Computed values

monoclinic K₂LaYO₄ (P2/m, No. 10)
functional: DFT-PBEsol
remark: without LO-TO splitting
top zone-centre optical mode: 479 1/cm

Rb3KSe2 (P-4m2)
functional: PET-OMat-S (machine-learned potential)
remark: without LO-TO splitting
top zone-centre optical mode: 113 1/cm

tetragonal BaNi₂P₂ (I4/mmm, No. 139), +1.2% (001) biaxial strain
functional: DFT (r2SCAN)
remark: without LO-TO splitting
top zone-centre optical mode: 330 1/cm

GeBiF5 (C2/c)
functional: DFT (r2SCAN)
remark: without LO-TO splitting
top zone-centre optical mode: 509 1/cm

tetragonal CaAl₂S₄ (I422, No. 97)
functional: DFT (r2SCAN)
remark: without LO-TO splitting
top zone-centre optical mode: 520 1/cm

ThSF2 (Pmmn)
functional: DFT-PBEsol
remark: without LO-TO splitting
top zone-centre optical mode: 414 1/cm

Ga3AlPAs3 (Amm2), -0.75% biaxial strain in the (001) plane
functional: hybrid DFT (HSE06)
remark: without LO-TO splitting
top zone-centre optical mode: 387 1/cm

rock-salt MgSe (Fm-3m), -1% uniaxial strain along [111]
functional: DFT (LDA)
remark: without LO-TO splitting
top zone-centre optical mode: 206 1/cm